DFT results

In$_{2}$GaP$_{3}$ (I$\bar{4}$m2, tetragonal), Ge$_\text{Ga}$ defect, 1 in every 5, with -1% equibiaxial strain parallel to (001) in the ordered crystal's frame / DFT (PBEsol) / lattice constant a 4.005 Å / lattice constant c 17.54 Å / mean distance from the doped site to its 4 nearest neighbours 2.422 Å / change in volume per atom 0.518 %
TiSiC$_{2}$ (P3m1, trigonal), Nb$_\text{Ti}$ defect (site 2 of 3), site fraction 1/12 / DFT (PBEsol) / lattice constant a 3.174 Å / lattice constant c 15.99 Å / mean distance from the doped site to its 4 nearest neighbours 2.028 Å / change in volume per atom 0.377 %
Janus SnSSe (P3m1) / PBE+D3(BJ) / lattice constant a 3.754 Å / lattice constant c 5.907 Å / density 5.292 g/cm³ / mean distance to the nearest neighbour 2.643 Å / mean spacing of the layers 5.907 Å
stage-1 LiC$_{6}$, B$_\text{C}$ defect, 8.33% B doping / DFT (r2SCAN) / lattice constant a 4.357 Å / lattice constant c 3.735 Å / mean distance from the doped site to its 3 nearest neighbours 1.501 Å / change in volume per atom 4.382 %
MnAl (Pm-3m), Cu substituting for Al, 1 in 16 / DFT (PBEsol) / lattice constant a 2.913 Å / mean distance from the doped site to its 8 nearest neighbours 2.511 Å / change in volume per atom -0.048 %
Sb$_{6}$SSe$_{2}$Te$_{6}$ (Cm, monoclinic) / PBE+D3(BJ) / lattice constant a 7.233 Å / lattice constant b 12.53 Å / lattice constant c 9.986 Å / density 6.376 g/cm³ / mean distance to the nearest neighbour 2.912 Å / β of the conventional cell 103.9 °
Ag$_{5}$NiSn$_{2}$ (Pmm2, orthorhombic) / DFT (LDA) / lattice constant a 4.565 Å / lattice constant b 5.713 Å / lattice constant c 5.098 Å
TiTaO$_{4}$ (I4$_{1}$md, tetragonal) / DFT (PBE) / lattice constant a 6.740 Å / lattice constant c 6.064 Å / density 7.059 g/cm³ / mean distance to the nearest neighbour 2.000 Å / shortest distance between two atoms 1.971 Å
HfTi$_{3}$O$_{8}$ (Immm, orthorhombic), Nb$_\text{Ti}$ defect (site 2 of 2), 11.1% Nb doping / DFT (PBE) / lattice constant a 6.105 Å / lattice constant b 6.666 Å / lattice constant c 6.685 Å / mean distance from the doped site to its 6 nearest neighbours 2.005 Å / change in volume per atom 1.214 %
4H-ZnS (P63mc), under +0.5% of biaxial strain in the (0001) plane / DFT (LDA) / lattice constant a 3.766 Å / lattice constant c 12.16 Å; vs lab value: unstrained ZnS (4H, P63mc): a = 3.82, c = 12.48 Å
LiInAsCl (R3m) / DFT (PBEsol) / lattice constant a 4.219 Å / lattice constant c 20.11 Å / density 3.730 g/cm³ / mean distance to the nearest neighbour 2.538 Å / shortest distance between two atoms 2.511 Å
Hf$_{3}$Si$_{3}$P$_{8}$ (C2, monoclinic) / DFT (r2SCAN) / lattice constant a 11.32 Å / lattice constant b 8.578 Å / lattice constant c 7.604 Å
ZnSnSb2 (I-42d), Al substituting for Sn, 12.5% Al / DFT (PBEsol) (remark: doubtful: the k-mesh, or the interpolation on it, may be too coarse) / lattice constant a 6.305 Å / lattice constant c 12.35 Å / change in volume per atom -1.285 %
alpha-GeTe (R3m, rhombohedral), +1.6% biaxial strain in the (0001) plane / DFT (PBEsol) / lattice constant a 4.230 Å / lattice constant c 10.34 Å; vs lab value: unstrained GeTe (rhombohedral, R3m): a = 4.156, c = 10.663 Å (hexagonal axes)
CoAl (R$\bar{3}$m, rhombohedral) / DFT (PBE) / lattice constant a 2.714 Å / lattice constant c 11.63 Å / density 5.771 g/cm³ / mean distance to the nearest neighbour 2.492 Å / shortest distance between two atoms 2.492 Å; vs lab value: CoAl (cubic, Pm-3m): density = 6.04 g/cm³ (theoretical density)
MgHgS2 (R3m) / DFT (PBE) / lattice constant a 4.147 Å / lattice constant c 20.10 Å / density 4.809 g/cm³ / mean distance to the nearest neighbour 2.502 Å / mean distance from S to its 4 nearest neighbours 2.533 Å